According to LAK on r2SCAN geometries, an O atom (bonded to 3 Ga; 2.68 Å from the defect) at an O vacancy with two H 3.9 and 4.1 Å away (charge 0; as two H on metals; the missing O was bonded to 3 Ga; the metals nearest to the vacant site are Ga at 2.1 Å, Ga at 2.1 Å, Ga at 2.8 Å, Ga at 2.9 Å and Ga at 2.9 Å) in amorphous InGaO_x (In/Ga = 1/5) (remark: such values missed their lab check; a learned potential made the glass; includes a lasting rearrangement of the glass) has an oxygen-17 quadrupolar coupling C_Q of 5.58 MHz.
At the HSE06 on r2SCAN geometries level, an O atom (bonded to 1 Ga and 3 Zn at 1.87 to 2.05 Å) in amorphous GaZnO_x (Ga/Zn = 2/1) (defect-free, quenched sample 4) (remark: such values missed their lab check; a learned potential made the glass; the sign means little, as η is near 1) shows an oxygen-17 quadrupolar coupling C_Q of -1.85 MHz.
According to HSE06 on r2SCAN geometries, an O atom (neighbours Ga at 1.84 Å (which has 4 O), Zn at 1.89 Å (4 O), Zn at 1.92 Å (4 O); H at 2.26 Å; 2.26 Å from the defect) at interstitial H (charge -1; as H on metal; nearest metals Ga at 1.5 Å, Ga at 2.6 Å, Zn at 2.9 Å, Zn at 3.0 Å and Ga at 3.1 Å) in amorphous GaZnO_x (Ga/Zn = 1/2) (remark: such values missed their lab check; a learned potential made the glass; usually not the lowest form at this charge; includes a lasting rearrangement of the glass) has an oxygen-17 quadrupolar coupling C_Q of 5.63 MHz and an electric field gradient asymmetry parameter of 0.46.
At the HSE06 on r2SCAN geometries level, an O atom (bonded to 3 In and 1 Zn; 3.39 Å from the defect) at an O vacancy with one H 2.7 Å away (charge -1; as H on metal; the missing O was bonded to 1 In and 2 Zn; the metals nearest to the vacant site are Zn at 1.2 Å, Zn at 1.8 Å, In at 2.3 Å, Ga at 2.9 Å and Ga at 2.9 Å) in amorphous InGaZnO4 (remark: such values missed their lab check; a learned potential made the glass; metals trap two of the electrons, and in HSE06 such forms are almost never as stable as charge +1) shows an oxygen-17 quadrupolar coupling C_Q of 2.37 MHz.
According to DFT-r2SCAN, an O atom (bonded to 1 In, 2 Ga and 1 Zn; 2.82 Å from the defect) at interstitial H (charge -1; as H on metal; nearest metals Ga at 1.6 Å, Ga at 2.1 Å, In at 3.1 Å, Ga at 3.3 Å and Ga at 3.4 Å) in amorphous In-Ga-Zn oxide (In:Ga:Zn = 1:4:1) (remark: such values missed their lab check; a learned potential made the glass; usually not the lowest form at this charge; includes a lasting rearrangement of the glass; the sign means little, as η is near 1) has an oxygen-17 quadrupolar coupling C_Q of 1.15 MHz and an electric field gradient asymmetry parameter of 0.99.
According to DFT-r2SCAN, an O atom (bonded to 4 In at 2.13 to 2.30 Å) in amorphous InGaZnO_x (In/Ga/Zn molar ratio 3/2/1) (defect-free, quenched sample 3) (remark: such values missed their lab check; a learned potential made the glass) has an oxygen-17 quadrupolar coupling C_Q of -1.55 MHz and an electric field gradient asymmetry parameter of 0.87.
At the HSE06 on r2SCAN geometries level, an O atom (bonded to 3 Ga; to 4 Ga without the defect; 3.91 Å from the defect) at an O vacancy with one H 2.4 Å away (charge -1; as H on metal; the missing O was bonded to 4 Ga; the metals nearest to the vacant site are Ga at 1.2 Å, Ga at 1.5 Å, Ga at 3.2 Å, Ga at 3.4 Å and Ga at 3.4 Å) in amorphous Ga₂O₃ (remark: such values missed their lab check; a learned potential made the glass; metals trap two of the electrons) shows an oxygen-17 quadrupolar coupling C_Q of 4.27 MHz.
At the LAK on r2SCAN geometries level, an O atom (bonded to 2 In and 2 Zn; 1.72 Å from the defect) at an O vacancy (charge +2; the missing O was bonded to 3 In and 1 Zn; nearest metals Zn at 1.3 Å, In at 2.3 Å, In at 2.4 Å, In at 2.9 Å and Zn at 3.2 Å) in amorphous In-Zn oxide (In:Zn = 5:1) (remark: such values missed their lab check; a learned potential made the glass; includes a lasting rearrangement of the glass) shows an oxygen-17 quadrupolar coupling C_Q of 2.32 MHz.